Calculations on Ga3P2N in #9 with DFT-PBEsol yield a mean electron mass of 0.12 electron masses. Calculations on LiNbO2 in P63/mmc (-1.2% uniaxial strain along [0001]) with DFT-PBE yield a mean electron mass of 1.69 electron masses. With r²SCAN+D4, we obtain for InGa3Se3S in #156 ((0001) in-plane biaxial strain of +2.25%) a mean electron mass of 0.12 electron masses. Calculations on Hf2ZrSnO8 in #65 (at a pressure of 1.5 GPa) with DFT-PBE yield a mean electron mass of 0.60 electron masses. Calculations on ScAl3N4 in P3m1 (at 4 GPa) with TPSS yield a mean electron mass of 0.94 electron masses. With DFT-r2SCAN, we obtain for vacancy-ordered double perovskite Cs2PtI6 ((111) in-plane biaxial strain of +0.8%) a mean electron mass of 0.42 electron masses. With r²SCAN+D3(BJ), we obtain for Ga4AlSb5 in #82 a mean electron mass of 0.04 electron masses. Calculations on Cd2ZnSe3 in #119 ((001) in-plane biaxial strain of -2%) with DFT-PBE yield a mean electron mass of 0.06 electron masses. With DFT-PBEsol, we obtain for BaPbHf2O6 in Pmm2 a mean electron mass of 0.94 electron masses. Calculations on Sn3Si5 in P-43m (at 2 GPa) with PBE+D3(BJ) (remark: doubtful) yield a mean electron mass of 0.18 electron masses. With DFT-PBE, we obtain for Li2CaMgP2O8 in #147 a mean electron mass of 0.50 electron masses. With DFT-PBE, we obtain for Ge3Si7 in Imm2 (-1.5% biaxial strain in the (001) plane) a mean electron mass of 0.25 electron masses. With PBEsol+D3(BJ), we obtain for zinc-blende AlP in F-43m (+0.8% biaxial strain in the (001) plane) a mean electron mass of 0.32 electron masses. With rev-vdW-DF2, we obtain for MnI2 in #12 (uniaxial [010] strain of +3.6%) (remark: doubtful) a mean electron mass of 1.52 electron masses. With DFT (LDA), we obtain for HfSn2SiO8 in Cmm2 (-0.75% uniaxial strain along [010]) a mean electron mass of 0.32 electron masses. Calculations on Ga5P2As3 in #44 with r²SCAN+D3(BJ) yield a mean electron mass of 0.09 electron masses. With DFT-r2SCAN, we obtain for Sr3WO6 in #148 (fixed Ca3WO6 cell) a mean electron mass of 1.27 electron masses. Calculations on β-Si3N4 in #176 (biaxially strained by +2.25% in the (0001) plane, cell otherwise fixed) with GFN1-xTB (tight binding) yield a mean electron mass of 1.25 electron masses. As measured, Si3N4 (amorphous) has an electron mass of 0.5 m_e (film, approximate value). Calculations on Rb4LiF5 in #166 with DFT-PBEsol yield a mean electron mass of 0.49 electron masses. With TPSS, we obtain for CsYOS in #25 a mean electron mass of 0.46 electron masses. Calculations on GaAl3N4 in #6 (biaxially strained by +2% in the (010) plane, cell otherwise fixed) with DFT (LDA) yield a mean electron mass of 0.27 electron masses. With optB88-vdW, we obtain for Rb4IrAuC4 in P-3m1 a mean electron mass of 0.26 electron masses. Calculations on TiSiN2O in Cm with DFT (LDA) yield a mean electron mass of 1.76 electron masses. With DFT-PBE, we obtain for a sheet of Zr2SSe3 a mean electron mass of 0.88 electron masses.